PBEsol predicts that orthorhombic ordered Hf0.25Zr0.75O2 (space group Pmm2) has a mean electron effective mass of 0.78 m_e. vdW-DF-cx predicts that 2H-copper indium oxide (+2.4% [11-20]/[0001] shear strain) has an energy relative to the unstrained cell of 0.303 meV/atom and a shear stress of 0.286 GPa.